Computed values

| crystal | space group | case | method | remark | activation energy for net-transport (non-tracer) diffusion of whole formula units along the b axis at 300 °C [eV] | log10 of the mass-transport (not tracer) diffusion coefficient of whole formula units in cm²/s at 100 °C along the b axis | log10 of the mass-transport (not tracer) diffusion coefficient of whole formula units in cm²/s at 300 °C along the b axis | log10 of the mass-transport (not tracer) diffusion coefficient of whole formula units in cm²/s at 400 °C along the b axis |
|---|---|---|---|---|---|---|---|---|
| Al6Re | Cmcm | stoichiometric crystal | PBEsol + transition-state theory with r²SCAN vibrations | the same calculation in r2SCAN missed its lab check on diffusion in compounds; a lower path may exist | 3.95 | -51.1 | -32.5 | -27.3 |